Computed values

| Crystal | Symmetry | Functional | Bulk modulus B [GPa] |
|---|---|---|---|
| monoclinic Sc2BiTe | C2/m | PBEsol | 67 |
| Zr4CoAg | P4/mmm | EAM (force field) | 108 |
| triclinic Ag2CdGeTeS3 | P1 | PET-OMat-S (machine-learned potential) | 44 |
| Zr8Ga3Co | P422 | PBEsol | 117 |